Simulation summary

compound & symmetry & system & theory & result \\
\hline
Mg$_3$PtPd$_8$ & R$\bar{3}$m, No. 166 & - & r²SCAN & crystal density 9.136 g/cc; average nearest-neighbour interatomic distance 2.690 angstrom; a 5.164 angstrom; c-axis lattice parameter 26.43 angstrom; mean first-shell distance ⟨R⟩ for the Mg site 3.204 angstrom \\
NbRuMo6 & P4/mmm & - & r²SCAN & crystal density 10.17 g/cc; average nearest-neighbour interatomic distance 2.732 angstrom; a 4.464 angstrom; c-axis lattice parameter 6.305 angstrom; average of the 8 shortest interatomic distances from the Ru site 2.733 angstrom \\
Zr$_3$Mo$_5$ & Im$\bar{3}$m, No. 229 & - & r²SCAN & crystal density 8.854 g/cc; average nearest-neighbour interatomic distance 2.842 angstrom; a 6.562 angstrom; average of the 8 shortest interatomic distances from the Zr site 2.842 angstrom \\
Cd$_3$PbSe$_4$ & Pm$\bar{3}$m, No. 221 & - & r²SCAN & crystal density 7.248 g/cc; average nearest-neighbour interatomic distance 2.910 angstrom; a 5.820 angstrom; average of the 6 shortest interatomic distances from the Se site 2.910 angstrom \\
FeS6F2 & P-1 & spins alternating (100) planes & r²SCAN+rVV10 & crystal density 2.887 g/cc; average nearest-neighbour interatomic distance 1.999 angstrom \\
CsIBr$_6$ & R$\bar{3}$, No. 148 & - & HSE & crystal density 3.840 g/cc; average nearest-neighbour interatomic distance 2.798 angstrom; a 10.86 angstrom; c-axis lattice parameter 9.386 angstrom; mean first-shell distance ⟨R⟩ for the Br site 2.655 angstrom \\
C18H14O2Se2 & P-1 & - & HSE06+D3 & crystal density 1.765 g/cc; average nearest-neighbour interatomic distance 1.172 angstrom; a 3.948 angstrom; lattice parameter b 10.09 angstrom; c-axis lattice parameter 10.89 angstrom; average of the 2 shortest interatomic distances from the Se site 1.863 angstrom \\
Pb$_2$ZnSnTe$_4$ & R3m, No. 160 & - & GGA-PBEsol & crystal density 7.681 g/cc; average nearest-neighbour interatomic distance 3.055 angstrom; a 4.380 angstrom; c-axis lattice parameter 43.29 angstrom; average of the 6 shortest interatomic distances from the Zn site 2.926 angstrom \\
Hf$_3$Ta$_2$Co$_2$ & C2/m, No. 12 & - & GGA-PBEsol & crystal density 14.18 g/cc; average nearest-neighbour interatomic distance 2.538 angstrom; a 10.75 angstrom; lattice parameter b 3.072 angstrom; c-axis lattice parameter 7.953 angstrom; β angle of the conventional unit cell 115.1 ° \\
MgAg$_2$GeTe$_4$ & P1, No. 1 & - & HSE & crystal density 5.328 g/cc; average nearest-neighbour interatomic distance 2.668 angstrom; a 7.744 angstrom; lattice parameter b 7.772 angstrom; c-axis lattice parameter 9.014 angstrom \\
Y$_2$As & P4/nmm, No. 129 & - & r²SCAN & crystal density 5.650 g/cc; average nearest-neighbour interatomic distance 2.975 angstrom; a 4.278 angstrom; c-axis lattice parameter 8.117 angstrom; average of the 9 shortest interatomic distances from the As site 3.086 angstrom \\
Ba2PbBr3I3 & P-62c & - & HSE & crystal density 5.648 g/cc; average nearest-neighbour interatomic distance 3.327 angstrom; a 8.572 angstrom; c-axis lattice parameter 10.19 angstrom \\
Pb3Be3S2Se4 & Cm & - & r²SCAN & crystal density 5.659 g/cc; average nearest-neighbour interatomic distance 2.335 angstrom; a 15.22 angstrom; lattice parameter b 3.840 angstrom; c-axis lattice parameter 10.33 angstrom; β angle of the conventional unit cell 91.05 ° \\
ZnPd$_2$In & P4/mmm, No. 123 & - & GGA-PBEsol & crystal density 10.58 g/cc; average nearest-neighbour interatomic distance 2.678 angstrom; a 3.036 angstrom; c-axis lattice parameter 6.695 angstrom; shortest Pd–X distance (X any atom) 2.631 angstrom \\
HCoOCl & P6$_3$mc, No. 186 & ↑↑ spin arrangement & GGA-PBEsol & crystal density 3.868 g/cc; average nearest-neighbour interatomic distance 1.618 angstrom \\
Sc2C2N4O & C2/c & - & r²SCAN & crystal density 3.362 g/cc; average nearest-neighbour interatomic distance 1.535 angstrom; a 12.30 angstrom; lattice parameter b 5.547 angstrom; c-axis lattice parameter 5.531 angstrom; β angle of the conventional unit cell 103.2 ° \\